With r2SCAN on r2SCAN+rVV10 geometries, we obtain for a surface Mg atom (bonded to 5 O, and to O of the adsorbate; 0.2 Å above the adsorbate-free surface's top heavy atom; one of 2 alike) beside intact adsorbed HCOOH on bare MgO(100) (coverage 0.71 per nm²) (remark: at best metastable, as a reacted form is lower) a Bader charge of Mg (ground state) of 1.68 e, a Bader charge of Mg (with the core hole, counting its charge) of 2.28 e and a range of the initial-state Mg 2p3/2 shifts over the like atoms (highest less lowest) of 0.09 eV.